{"compound": "Cd2GeSe4", "space_group": "Aem2, #39", "method": "r²SCAN", "mass per unit volume [g/cc]": 5.328, "nearest-neighbor distance averaged over all atoms [Å]": 2.467, "length of lattice vector a [Å]": 8.124, "unit cell dimension b [Å]": 7.994, "unit-cell edge length c [Å]": 11.77}
{"compound": "Zr2CrMnCo2", "space_group": "Cmcm, #63", "method": "GGA-PBEsol", "remark": "doubtful", "mass per unit volume [g/cc]": 8.184, "nearest-neighbor distance averaged over all atoms [Å]": 2.539, "length of lattice vector a [Å]": 5.005, "unit cell dimension b [Å]": 8.485, "unit-cell edge length c [Å]": 7.784, "⟨d⟩ from the Co site to its 12 NNs [Å]": 2.657}
{"compound": "Os2Fe4GaSn", "space_group": "Amm2, #38", "system": "(010) biaxial strain, ε = +1.2%", "method": "LAK", "total magnetic moment per atom [Bohr magnetons per atom]": 1.61}
{"compound": "Ti2Co4ZnAl", "space_group": "P4/mmm, #123", "method": "OFR2", "calculated band-gap energy [eV]": 0.00}
{"compound": "LaMnPd", "space_group": "Pnma", "method": "GGA-PBE", "length of lattice vector a [Å]": 7.255, "unit cell dimension b [Å]": 4.435, "unit-cell edge length c [Å]": 8.328}
{"compound": "HfBi2Sb", "space_group": "Cmc2_1, #36", "method": "SCAN", "remark": "doubtful: it includes the strain energy of another functional's geometry", "formation energy from the elements [eV atom⁻¹]": -0.13}
{"compound": "SrPb2N2", "space_group": "P-3m1", "method": "HSEsol", "calculated min. direct gap [eV]": 1.111}
{"compound": "MoMnFeZn", "space_group": "F-43m, #216", "method": "GGA-PBEsol", "electronic density of states near the Fermi level (within about 0.2 eV) [states/eV per atom]": 0.943, "⟨vF⟩ [10⁵ m/s]": 1.835, "spin polarization near the Fermi level [%]": -77.80, "polycrystalline shear modulus in the Voigt-Reuss-Hill approximation [GPa]": 95.14, "Hill-averaged Young's modulus [GPa]": 252.5, "C11 [GPa]": 320.2}